First-principles data

amorphous InGaZnO4 with a low mass density of 5.24 g cm⁻³, O atom (bonded to 2 Ga and 2 Zn; 3.93 Å from the defect) at an O vacancy (charge +2; the missing O was bonded to 2 In and 2 Zn; nearest metals In at 2.4 Å, Zn at 2.4 Å, Zn at 2.5 Å, In at 2.7 Å and Ga at 3.4 Å); HSE06 on r2SCAN geometries (remark: such values missed their lab check; a learned potential made the glass); nuclear quadrupole coupling constant C_Q of ¹⁷O -4.75 MHz